Calculated properties

Within mBEEF, Rb$_{2}$ZrClI$_{2}$Br$_{3}$ [Fmm2] (remark: doubtful: the cell and its end members may not have kept one structure) is found to have a mixing enthalpy with respect to I4mm Rb$_{2}$ZrClBr$_{5}$ and I4mm Rb$_{2}$ZrClI$_{5}$ of 2.619 meV/atom.